According to hybrid DFT (HSE06), ordered In₀.₂₅Ga₀.₇₅As₀.₅Sb₀.₅ (Pmm2) (remark: doubtful: it includes the strain energy of another functional's geometry) has a formation energy of -0.30 eV per atom.